Calculated properties

crystal & symmetry & case & functional & remark & result \\
\hline
Pb2ZrSnO6 & Pmm2 & - & SevenNet-l3i5+D3(BJ) (machine-learned potential) & without LO-TO splitting & highest zone-center phonon 740 cm⁻¹ \\
Ni9InSn2 & P4/mmm & - & DFT-PBEsol & - & formation energy -0.18 eV per atom \\
PuIr2Si2 & P4/nmm & +0.75% strain applied along the [110] axis & DFT (r2SCAN) & not the ground state & volume 16.9 Å³ per atom \\
Nb2Co2In & P4/mbm & - & optB88-vdW & - & density of states within about 0.2 eV of the Fermi level 0.737 states/eV per atom \\
double perovskite Ba2MgUO6 & - & (111)-plane biaxial strain: +2% & r2SCAN+SOC & - & volume 15.1 Å³ per atom \\
C12H10Cl2ZnN2O4 & P-1 & - & HSE06+D3 & - & calculated smallest direct gap 3.998 eV \\
PdAuCu3 & C2/c & strained +4.5% in shear between [010] and [100] & SG4 & - & calculated band gap 0.00 eV \\
MgCoNi3O8 & R-3m & -3% biaxial strain in the (11-20) plane & PET-OMAD-S (machine-learned potential) & - & energy relative to the unstrained cell 11.85 meV/atom; mean in-plane stress, positive in tension -6.756 GPa \\